PBE+U predicts that Hg₃Mn₇O₁₄Sr₂ in C2/m, no. 12 has a V/N of 14.0 Å3/atom.